Q: What does DFT-r2SCAN give for MgRu6As4 (space group P-6m2)?
A: The electrons per atom (filled shells, Ru 4d) is 7.4, the band centre from the Fermi level (filled shells, Ru 4d) is -2.43 eV, the electrons per atom (filled shells, As 4s) is 1.5, the band centre from the Fermi level (filled shells, As 4s) is -12.33 eV, the electrons per atom (filled shells, As 4p) is 3.4 and the band centre from the Fermi level (filled shells, As 4p) is -4.85 eV.

Task: estimate the r2SCAN+rVV10 result for In2Te3 (space group P21/c).
Answer: electrons per atom (filled shells, In 5s) 1.1, band centre from the valence band top (filled shells, In 5s) -5.97 eV, electrons per atom (filled shells, In 5p) 1.7, electrons per atom (filled shells, Te 5s) 1.8, band centre from the valence band top (filled shells, Te 5s) -10.81 eV and electrons per atom (filled shells, Te 5p) 4.3

Task: estimate the r2SCAN+rVV10 result for BrClORb$_4$ (space group #63).
Answer: electrons per atom (filled shells, Cl 3p) 5.8 and band centre from the valence band top (filled shells, Cl 3p) -4.37 eV

Task: estimate the r2SCAN+rVV10 result for C$_{14}$H$_{14}$N$_2$O$_4$Zn (space group #2).
Answer: electrons per atom (filled shells, N 2p) 3.6, band centre from the valence band top (filled shells, N 2p) -4.49 eV, electrons per atom (filled shells, H 1s) 0.7, band centre from the valence band top (filled shells, H 1s) -5.39 eV, electrons per atom (filled shells, Zn 3d) 10 and band centre from the valence band top (filled shells, Zn 3d) -3.94 eV

Task: estimate the r2SCAN+rVV10 result for C$_{14}$H$_{11}$NO$_2$ (space group #2).
Answer: electrons per atom (filled shells, N 2p) 3.5 and band centre from the valence band top (filled shells, N 2p) -6.38 eV

Task: estimate the DFT-r2SCAN result for the barium nickel carbide BaNiC$_2$ (space group #38).
Answer: electrons per atom (filled shells, Ba 5p) 6.0, band centre from the valence band top (filled shells, Ba 5p) -13.38 eV, electrons per atom (filled shells, Ni 3d) 8.8, band centre from the valence band top (filled shells, Ni 3d) -1.71 eV, electrons per atom (filled shells, C 2p) 3.4 and band centre from the valence band top (filled shells, C 2p) -4.60 eV

Q: What does r2SCAN+rVV10 give for the barium gadolinium lutetium sulfide Ba$_3$GdLuS$_6$ (space group #167)?
A: The electrons per atom (filled shells, Lu 4f) is 14, the band centre from the valence band top (filled shells, Lu 4f) is -3.25 eV, the electrons per atom (filled shells, S 3p) is 5.1 and the band centre from the valence band top (filled shells, S 3p) is -1.46 eV.

Task: estimate the DFT-r2SCAN result for Li2TcGaH6 (space group Cm).
Answer: electrons per atom (filled shells, Tc 4d) 6.4, band centre from the valence band top (filled shells, Tc 4d) -2.27 eV, electrons per atom (filled shells, Ga 4s) 1.3, band centre from the valence band top (filled shells, Ga 4s) -5.07 eV, electrons per atom (filled shells, Ga 4p) 1.7 and band centre from the valence band top (filled shells, Ga 4p) -2.54 eV